First-principles data

Bis(ethylcyclopentadienyl)ruthenium adsorbed on a full inhibitor layer of butanethiol (bound by BuSH → C4H9S* + ½ H2; 6.1 per nm²) on bare Cu(111) (1.48 nm² cell) was studied in r2SCAN+rVV10, where its minimum distance between hydrogen atoms of the molecule and hydrogen atoms of the inhibitors equals 2.17 Å, its precursor Ru height relative to the top of the undisturbed layer (highest heavy atom) equals 4.0 Å and its sum of the Bader net atomic charges over the adsorbed molecule equals 0.00 e.
the gas-phase dissociation Mo(MeCp)(CO)2 → Mo(MeCp)(CO) + CO was studied in B2GP-PLYP-D3(BJ)//ωB97X-D3(BJ) (remark: not checked against measurements; a ground state's spin is unsure; spin-contaminated), where its bond cleavage energy at 0 K equals 2.21 eV.
Within a mean-field microkinetic model on RPBE//rev-vdW-DF2 (worse than guessing on published processes), Mo thermal ALD on Mo(321) with MoOCl₄ as the precursor and HCOOH as the co-reactant (doses: 10 Pa for 2 s then 100 Pa for 10 s, with 5 s purges) (remark: this model missed its lab check; every site acts as a step edge in the model; saturation is unsure, as dense layers rebuild the surface; no growth of Mo, with solid MoCl2 favoured; that may be false, as this functional puts deposition too far uphill; not yet steady) is found to have a net growth per cycle (GPC) of Mo at 100 °C of 0.00 atoms/nm².
Within r2SCAN+rVV10, ZrO₂ (polar orthorhombic Pca2₁) doped with Zn on 3.12% of the cation sublattice and charge-balanced by vacancies on 1.56% of O sites ((111) film, in-plane biaxial strain +2%, a single quasi-random Zr₃₁ZnO₆₃ configuration) is found to have an effective CN of Zn of 5.0, a mean bond length at Zn sites of 2.098 Å, an effective CN of Zr of 6.5, a mean bond length at Zr sites of 2.149 Å, an effective CN of O of 3.3 and a mean bond length at O sites of 2.149 Å.
An In atom (with a share of the trapped electrons; neighbours O at 2.10, 2.24, 2.26 and 2.38 Å; nearest metal In at 2.95 Å; 2.73 Å from the defect) at an O vacancy holding one H (charge -1; as H on metal; the missing O was bonded to 2 In and 1 Ga; nearest metals Ga at 1.6 Å, In at 2.1 Å, In at 2.7 Å, Ga at 3.5 Å and Ga at 3.6 Å) in InGaZnO₄ quenched into the amorphous state at 270 K ps⁻¹ was studied in DFT (r2SCAN) (remark: a learned potential made the glass; it may ionize in a larger cell; metals trap two of the electrons, and in HSE06 such forms are almost never as stable as charge +1), where its number of s electrons gained within the atom's sphere on introducing the defect equals 0.18.
Within harmonic transition-state theory on RPBE//rev-vdW-DF2, the decomposition of surface-bound BHF to surface-bound BF and hydrogen adatom on W(110) is found to have a log10 k_f(200 °C) in s⁻¹ of 12.0, a log10 k_f(300 °C) in s⁻¹ of 12.1, a log10 k_f(400 °C) in s⁻¹ of 12.2 and a log10 k_b (s⁻¹ per site, unit coverages) at 300 °C of 9.5.
Within DFT (r2SCAN), an O atom (neighbours In at 2.10 Å (which has 5 O), In at 2.17 Å (6 O), In at 2.18 Å (4 O), In at 2.42 Å (6 O); 2.59 Å from the defect) at interstitial H (charge -1; as H on metal; nearest metals In at 1.9 Å, In at 2.0 Å, Ga at 2.8 Å, In at 3.0 Å and In at 3.1 Å) in amorphous In-Ga-Zn oxide (In:Ga:Zn = 4:1:1) (remark: such values missed their lab check; a learned potential made the glass; usually not the lowest form at this charge) is found to have a NQCC C_Q for ¹⁷O of 2.71 MHz and a quadrupolar asymmetry of 0.59.
Ge (Fd-3m) with Bi on 0.463% of the Ge sites (2.0×10²⁰ cm⁻³) (periodic array of neutral dopants, at the undoped r2SCAN lattice, no spin-orbit coupling, conduction band edge taken at L) was studied in DFT (r2SCAN) (remark: the same calculation in HSE06 missed its lab check; the sampled k-points may miss some valleys), where its E_F − E_VBM equals 0.637 eV, its increase in the optical gap ΔE_g,opt equals 0.278 eV, its m*_opt (electrons) equals 0.139 m_0 and its unscreened plasma frequency equals 1.42 eV.
A Ga atom (bonded to 4 O at 1.80 to 1.86 Å) (the lower in coupling of 2 such) in a-In–Ga–Zn–O with cation ratio In:Ga:Zn = 2:2:1 (quenched sample no. 2, free of defects) was studied in HSE06 on r2SCAN geometries (remark: such values missed their lab check; a learned potential made the glass; the sign means little, as η is near 1), where its ⁷¹Ga quadrupole coupling C_Q (eQV_zz/h) equals -14.5 MHz.
Ce-site As (As(Ce)) in cubic CeO₂ was studied in DFT (r2SCAN) (remark: this charge state isn't settled), where its r_min(As–O), charge state q = -1 equals 1.96 Å and its displacement of As from the lattice site in charge state -1 equals 0.54 Å.
The reaction MoCl5 → MoCl4* + Cl* at a full inhibitor layer of benzotriazole (bound by benzotriazole + OH* → C6H4N3* + H2O; 3.6 per nm²), less one molecule per cell, on amorphous Al₂O₃ with 7.2 OH per 100 Å² of surface (cell footprint 1.11 nm², gas pressure set to 10 Pa) was studied in transition-state theory on HSE06-D3(BJ)//r2SCAN+rVV10 (remark: not checked against measurements; a product has no bond to the surface, and might desorb; an unconfirmed saddle; one patch of a glass that a learned potential made; other bonds change too; the product can fall back, so it assumes a further step that takes 1 s; the slab has a lower form; with estimated vibrations), where its log₁₀ of the net reaction rate per surface site (s⁻¹) at 250 °C, side reactions ignored equals 3.6, its log₁₀ of the net reaction rate per surface site (s⁻¹) at 400 °C, side reactions ignored equals 1.9 and its log₁₀ of the net reaction rate per surface site (s⁻¹) at 550 °C, side reactions ignored equals -0.9.
the reaction SiClN(CH3)2* → SiN(CH3)2* + Cl* on Si-terminated tetragonal WSi2(112) was studied in optB88-vdW//rev-vdW-DF2 (remark: not checked against measurements), where its surface reaction energy ΔE, each adsorbate in its own cell equals -0.14 eV.